{"formula": "amorphous-phase SiO2, θ(F) = 4.1 nm⁻²", "case": "etch step (*O)3SiF + Cl2(g) → (*O)2SiClF + *OCl (Cl2 breaking the Si-O back bond), four-coordinate silicon site, initial bond distances 1.56 Å to fluorine and 1.61, 1.62 and 1.63 Å to oxygen, 1.45 nm² cell", "xc": "RPBE//r2SCAN+rVV10", "remark": "not checked against measurements; one patch of a glass that a learned potential made; one site of one small amorphous model; the surface is metastable, as it has a lower form", "adsorption energy before reaction (negative if bound) [eV]": 0.38, "reaction energy (from the separated reactants to the product) [eV]": 0.37, "reaction energy (from the separated reactants to the product, at the best site found) [eV]": 0.31}
{"formula": "an O vacancy near the interface of SiO2 on the polar faces of Al0.25Ga0.75N", "case": "3.0 Å into the amorphous SiO2 from interface 1, the metal face, (0001), of Al0.25Ga0.75N against SiO2, total charge +1, reaction: Si-H-Si → Si-Si + H on a nearby anion", "xc": "HSE06 + transition-state theory with a kT/h prefactor", "remark": "one path at one site in one model; not checked against measurements", "log10 of the zero-point-corrected forward rate per second (at 125 °C)": -10.1, "log10 of the zero-point-corrected forward rate per second (at 400 °C)": -0.4, "log10 of the zero-point-corrected reverse rate per second (at 125 °C)": -4.7, "log10 of the zero-point-corrected reverse rate per second (at 400 °C)": 2.7}
{"formula": "RuAl (CsCl-type) Σ9[1-10](221) STGB with Ni on Ru sites", "case": "boundary loaded with 3.75 solute atoms per nm²", "xc": "r2SCAN + Landauer transport", "remark": "this method missed its lab check on pure metals' clean boundaries; the solute hardly binds there; the solute's site lies off the boundary plane; may not be converged", "specific resistance added to the clean boundary's [fΩ m²]": 0.425, "specific resistance [fΩ m²]": 1.28, "mean electron reflection probability [%]": 63.8, "Landauer conductance per area [×10¹⁵ S/m²]": 0.4999}
{"formula": "Ni2Al3", "sg": "P-3m1", "case": "Bi migration by the vacancy mechanism, starting from Bi on Ni's site and a vacancy of Ni, whose lowest pair has Bi moved to Al's site", "xc": "PBEsol on r2SCAN geometries", "remark": "the same calculation in r2SCAN missed its lab check; an upper bound", "activation energy of diffusion at a fixed vacancy concentration [eV]": 1.08}
{"formula": "Si–N bond cleavage in the silicon nitride cluster model Si(NH2)3-N(SiH3)2 by HF with H3PO4 in aqueous solution", "case": "3 more waters included explicitly, 1 mol dm⁻³ etchant with its components already associated, proceeds associatively", "xc": "r2SCAN-D4/SMD//B3LYP-D4", "remark": "this method missed its lab check; probably overstates the barrier, as another protonated group would leave first; rough, as its top isn't a saddle; ωB97M-V's Si-N barriers are far below those from measured etch rates", "Gibbs energy barrier at 25 °C (largest rise from the reactants or any minimum reached first) [kJ/mol]": 113.5, "log10 of the Eyring rate per bond in s⁻¹ (25 °C, 1 mol/L of preassociated etchant)": -7.1}
{"formula": "PtI2* → PtI* + I* on Pt(111)", "xc": "rev-vdW-DF2", "remark": "this method missed its lab check", "activation barrier from the adsorbed reactant [eV]": 0.27}
{"formula": "polar orthorhombic (Pca21) ZrO2 with Sr on 6.25% of the cation sites and W on 6.25% of the cation sites", "case": "stress-free, one quasi-random Zr28Sr2W2O64 cell, uniform polarization reversal with the polar and spacer layers swapping roles", "xc": "r2SCAN+rVV10", "volume per cation site (at the transition state) [Å³]": 34.62, "calculated band gap (at the transition state) [eV]": 3.0}
{"formula": "OH–Si(111) with one OH on every atop site", "case": "band of the rock of CH3 bonded to Si (mixed with the antisymmetric Si-C stretch of CH3 bonded to Si; the 2nd highest in wavenumber of 3 such; 2 modes per cell) at the reacting site after the step O-H* + SiMe3(NMe2) → O-SiMe3* + HNMe2, cell area 1.2 nm²", "xc": "r2SCAN+rVV10", "remark": "an idealized termination; the product may have lower forms", "harmonic wavenumber of the band's lowest mode [cm-1]": 749, "harmonic wavenumber of the band's highest mode [cm-1]": 769}
{"formula": "4H-SiC", "sg": "P63mc", "case": "B on Si's site next to Mg on Si's site, on the quasi-cubic site of Si and the quasi-cubic site of Si, net spin 1 μB at charge -2 and 0 μB at charge -3, in a metastable form at charge -3", "xc": "DD-r2SCAN + one-dimensional multiphonon theory with HSE06 coupling", "remark": "the pair isn't bound at some charges; from an extrapolated curve; other routes probably dominate; such values missed their lab check badly, and real capture can be far faster", "direct multiphonon capture cross-section at 300 K (hole capture at charge -3) [cm²]": 3.1e-23}
{"formula": "dissociation of adsorbed RhCl(PF3)2 to adsorbed RhCl(PF3) and PF3 on the Rh(211) surface with CO preadsorbed at a coverage of 7.3 nm⁻²", "case": "surface cell area 1.78 nm²", "xc": "harmonic transition-state theory on r2SCAN+rVV10//rev-vdW-DF2", "remark": "the same calculation in rev-vdW-DF2 missed its lab check on clean surfaces' barriers; the slab's lower magnetic state isn't used; may be too fast, as any rise to the separated fragments isn't counted", "log10 of the reaction probability per collision from the gas (300 °C, if the layer doesn't block it)": 0.0}
{"formula": "a-InGaZnO (In:Ga:Zn = 1:2:1)", "case": "In atom (with a share of the trapped electrons; neighbours O at 2.06, 2.14, 2.26 and 2.35 Å; nearest metal Ga at 2.60 Å; 3.8 Å from the defect) at interstitial H (charge -1; as a hydroxyl; nearest metals Zn at 2.3 Å, Zn at 2.4 Å, Zn at 2.6 Å, Ga at 2.8 Å and Ga at 3.5 Å)", "xc": "DFT-r2SCAN", "remark": "such values missed their lab check, which had only other elements; a learned potential made the glass; metals trap two of the electrons, and in HSE06 such forms are almost never as stable as charge +1; includes a lasting rearrangement of the glass", "quadrupole coupling C_Q of ¹¹⁵In [MHz]": -364, "field-gradient asymmetry η": 0.61}
{"formula": "zinc-blende ZnS", "case": "(Na_Zn–V_S) defect complex, lowest-energy configuration for each charge state", "xc": "DFT-r2SCAN", "remark": "not checked against measurements", "relaxation volume (charge +1, Fermi level at the valence band top) [Å³]": 17.9, "relaxation volume (charge +1, Fermi level at the conduction band bottom) [Å³]": 27.2, "slope of the formation energy with tensile biaxial strain in the (001) plane (charge +1, Fermi level at the valence band top) [meV/%]": -71, "slope of the formation energy with tensile strain under uniaxial stress along [110] (charge +1, Fermi level at the valence band top, minimum over orientations) [meV/%]": -44, "slope of the formation energy with tensile strain under uniaxial stress along [110] (charge +1, Fermi level at the valence band top, maximum over orientations) [meV/%]": -29}
{"formula": "amorphous In-Zn oxide (In:Zn = 1:2)", "case": "84 O atoms, defect-free, quenched sample 3", "xc": "DFT-r2SCAN", "remark": "such values missed their lab check; a learned potential made the glass", "mean size of the quadrupole coupling C_Q of ¹⁷O (over all) [MHz]": 2.22, "mean size of the quadrupole coupling C_Q of ¹⁷O (over the 3 bonded to 3 metals) [MHz]": 3.98, "mean size of the quadrupole coupling C_Q of ¹⁷O (over the 76 bonded to 4 metals) [MHz]": 2.14, "mean size of the quadrupole coupling C_Q of ¹⁷O (over the 5 bonded to 5 metals) [MHz]": 2.28}
{"formula": "Ru(10-10) with 1.1×10¹⁴ Cl/cm² on its terrace", "case": "etch step *RuO2 + *Cl → RuO2Cl(g) (the Ru is an adatom, and takes Cl from the terrace), 0.92 nm² surface cell", "xc": "r2SCAN+rVV10", "remark": "not checked against measurements; r2SCAN+rVV10's magnetism here may be an artefact; the open-shell product is less sure", "overall barrier (largest rise from any state to a later one, desorption included) [eV]": 7.20}
{"formula": "Al2Ti", "sg": "Cmmm", "case": "disorder due to antisite defects, degree of long-range order -0.01 on a scale from 0 (random) to 1 (ordered), ferromagnetic initial guess", "xc": "LDA on PBEsol geometries", "remark": "relaxed without spin", "mean size of an atom's magnetic moment [μB]": 0.00, "largest size of an atom's magnetic moment [μB]": 0.00}
{"formula": "a-In-Ga-O (cation ratio In:Ga = 1:5)", "case": "Ga atom (bonded to 5 O; 3.84 Å from the defect) at an O vacancy with one H 2.8 Å away (charge -1; as H on metal; the missing O was bonded to 3 Ga; the metals nearest to the vacant site are Ga at 1.5 Å, Ga at 1.7 Å, Ga at 2.2 Å, Ga at 3.2 Å and Ga at 3.3 Å)", "xc": "DFT-r2SCAN", "remark": "such values missed their lab check; a learned potential made the glass; metals trap two of the electrons, and in HSE06 such forms are almost never as stable as charge +1", "quadrupole coupling C_Q of ⁷¹Ga [MHz]": 14.6, "field-gradient asymmetry η": 0.41}
{"formula": "an N vacancy near the interface of amorphous Al2O3 on amorphous Si3N4", "case": "1.8 Å into the amorphous Si3N4 from interface 2, at a site bonded to 3 Si", "xc": "DFT-HSE06", "remark": "one site in one model; the glass itself may hold the carrier; this method missed its lab check", "transition level above valence band of amorphous Si3N4 (+3/+1) [eV]": 0.90, "transition level below conduction band of amorphous Si3N4 (+3/+1) [eV]": 3.54, "transition level above valence band of amorphous Al2O3 (+3/+1) [eV]": 3.04, "transition level below conduction band of amorphous Al2O3 (+3/+1) [eV]": 2.40}
{"formula": "interstitial oxygen close to the interface of a-SiO2 on 1L MoS2", "case": "0.1 Å into the monolayer MoS2 from interface 1, bonded to 1 S at charge 0, bonded to 1 S at charge -2", "xc": "HSE06+D3(BJ)", "remark": "one site in one model; a charge may be bound only by the small cell", "net spin moment (charge state -1) [μB]": 1, "length of the O atom's shortest bond, to S (charge state -1) [Å]": 1.485, "intrinsic atomic orbital (IAO) charge of the O atom (charge state -1) [e]": -0.87, "largest Hirshfeld spin of one atom, on Mo (charge state -1) [μB]": 0.41}
{"formula": "surface of amorphous InGaZnO4, initially clean, with HF adsorbed at an areal density of 3.4 nm⁻²", "case": "1.16 nm² surface cell", "xc": "r2SCAN+rVV10", "remark": "a rebuilt layer, which a real surface needn't reach; one patch of a glass that a learned potential made", "mean Bader charge before the modification (surface O bonded to 1 H of the added atoms) [e]": -1.22, "mean Bader charge after the modification (surface O bonded to 1 H of the added atoms) [e]": -1.26, "mean length of the intact back bonds to Ga, In, Zn before the modification (surface O bonded to 1 H of the added atoms) [Å]": 1.887, "mean length of the intact back bonds to Ga, In, Zn after the modification (surface O bonded to 1 H of the added atoms) [Å]": 1.971}
{"formula": "cleavage of AlClI2* into AlI2* + Cl* on a D0₂₃ ZrAl3(110) slab terminated by Al", "xc": "r2SCAN+rVV10//rev-vdW-DF2", "remark": "this method puts whole depositions too far uphill", "reaction energy (each species adsorbed separately) [eV]": -0.06}
{"formula": "Pd2Si", "sg": "P-62m", "case": "Sn on Si's site, the lowest of the inequivalent sites", "xc": "RPBE on r2SCAN geometries", "remark": "not checked against measurements", "solution energy (against bulk Sn and bulk Si) [eV]": 0.42}
{"formula": "amorphous HfO2 slab, bare before O was replaced by 2 Cl at 2.5 per nm²", "case": "recoil ejection of HfCl4 from the surface, whole-group outward normal kick of HfCl4 (shared ligands counted), surface bonds 2 Hf-O + 4 Cl-Hf, Hf depth 2.38 Å below the highest atom, 1.19 nm² cell at 0 K", "xc": "DFT-r2SCAN", "remark": "a learned potential made the glass", "mean Bader charge of the O bonded to it (before the kick) [e]": -1.25}
{"formula": "reaction Mo(PhEt)2* → Mo(cyclo[C(CHCH3)CHCHCHCHCH])(PhEt)* + H* on Mo(321) precovered with 5.4 CO per nm²", "case": "1.67 nm² cell, PhEt: ethylbenzene", "xc": "rev-vdW-DF2", "remark": "this method missed its lab check on clean surfaces' barriers; an adsorbate's ring lies on the surface, and has nearly left its metal; the barrier may be too low, as DFT didn't follow the whole path", "activation barrier from the adsorbed reactant [eV]": 0.71}
{"formula": "reaction Al(CH3CH(CH2)CH3)Cl2* → Al(CH3CH(CH2)CH3)Cl* + Cl* on Al/Cu-terminated η2-CuAl(001) (axes b < c < a)", "xc": "RPBE//rev-vdW-DF2", "remark": "this method puts whole depositions too far uphill", "reaction energy (each species adsorbed separately) [eV]": 0.14}
{"formula": "OH/H-terminated Si0.5Ge0.5(100) (OH on Si and H on Ge in each dimer, alternating sides of the row)", "case": "etch step (*GeH)(*Si)2Si(OH) + HF(g) + HF(g) → (*Si)2SiF(OH) + *GeH2 + HF(g) (HF breaking the Si-Ge dimer bond, with a second HF as the proton's relay), initial d(Si–O) = 1.66 Å, d(Si–Si) = 2.35 and 2.36 Å, d(Si–Ge) = 2.47 Å at the reacting Si, 2.47 Å bond cleaved, 1.22 nm² supercell", "xc": "transition-state theory on RPBE//r2SCAN+rVV10", "remark": "r2SCAN+rVV10 missed its lab check on barriers; a higher saddle may lie on the way; one random arrangement of the alloy", "log10 of the rate constant of crossing the barrier in s⁻¹ (from the adsorbed state, 25 °C)": -9.2, "log10 of the rate constant of crossing the barrier in s⁻¹ (from the adsorbed state, 250 °C)": 0.2, "log10 of the rate constant of crossing the barrier in s⁻¹ (from the adsorbed state, 600 °C)": 5.2}
{"formula": "Ni2Si", "sg": "Pnma", "case": "interstitial Ni", "xc": "DFT-r2SCAN", "remark": "not checked against measurements; the path runs obliquely to this direction", "migration volume (along a) [Å³]": -0.4, "Vineyard attempt frequency (along a) [THz]": 6.2}
{"formula": "oxygen vacancy (V_O) in the vicinity of the HfO2/Si(001) interface", "case": "2.7 Å into the amorphous HfO2 from interface 1, the upper (001) face of Si against HfO2, total charge 0, reaction: the O vacancy + H2 → 2 H on its cations", "xc": "DFT-r2SCAN", "remark": "one path at one site in one model; the start was held apart, and is no minimum; the H2 is bound to the site; a doubtful saddle; no saddle lies above both ends; only H's modes are counted; not checked against measurements", "zero-point correction to the forward barrier (with hydrogen) [eV]": 0.000, "zero-point correction to the forward barrier (with deuterium) [eV]": 0.000, "zero-point correction to the reverse barrier (with hydrogen) [eV]": 0.029, "zero-point correction to the reverse barrier (with deuterium) [eV]": 0.020, "zero-point correction to the reaction energy (with hydrogen) [eV]": -0.029, "zero-point correction to the reaction energy (with deuterium) [eV]": -0.020}
{"formula": "amorphous In-Ga-Zn oxide (In:Ga:Zn = 1:3:6)", "case": "Zn atom (bonded to 5 O; 3.55 Å from the defect) at interstitial H (charge -1; as a hydroxyl; nearest metals Ga at 2.5 Å, Zn at 2.7 Å, Ga at 2.8 Å, Zn at 2.9 Å and In at 2.9 Å)", "xc": "HSE06 on r2SCAN geometries", "remark": "such values missed their lab check; a learned potential made the glass; metals trap two of the electrons, and in HSE06 such forms are almost never as stable as charge +1; includes a lasting rearrangement of the glass", "quadrupole coupling C_Q of ⁶⁷Zn [MHz]": -13.7}
{"formula": "Ti5Si3", "sg": "P63/mcm", "case": "vacancy-mediated Cd diffusion, replacing titanium, with a titanium-site vacancy as its partner", "xc": "RPBE on r2SCAN geometries", "remark": "not checked against measurements; an upper bound; activation energies built on it missed their lab check", "migration barrier (along [001]) [eV]": 2.55, "upper bound on the migration barrier (in all three dimensions) [eV]": 3.37, "top of the highest hop in which the guest moves (above the lowest guest-vacancy pair) [eV]": 1.02}
{"formula": "(0001)-oriented wurtzite Al0.67Sc0.33N between shorted (111)-oriented platinum electrodes", "case": "8 cation planes thick, ordered alloy with zigzag chains of the rarer cation, fcc Pt strained to fit the film, abrupt single-domain model, with 1 N removed and 1 O added for each outermost cation at its top interface", "xc": "PBEsol on r2SCAN+rVV10 geometries", "remark": "not checked against measurements; a band edge is near the Fermi level in r2SCAN+rVV10, so carriers may spill into the film", "difference between the polarities in the two interfaces' mean electron barrier (polarized up minus down) [eV]": -1.17}
{"formula": "gaseous CI3", "case": "name: triiodomethyl radical", "xc": "binary-encounter-Bethe (BEB) theory on G0W0 levels//ωB97X-D3(BJ)", "remark": "not checked against measurements", "electron energy at the peak of the ionization cross section [eV]": 54}
{"formula": "antipolar Pbca Hf0.5Zr0.5O2 co-doped with 6.25% La and 6.25% Gd on the cation sublattice and charge-compensated by 3.12% vacancies on the O sublattice", "case": "stress-free, Hf14Zr14La2Gd2O62 SQS supercell, one configuration", "xc": "DFT (LDA)", "remark": "not checked against measurements", "shortest edge of the pseudocubic cell [Å]": 5.039, "middle edge of the pseudocubic cell [Å]": 5.100, "longest edge of the pseudocubic cell [Å]": 5.228}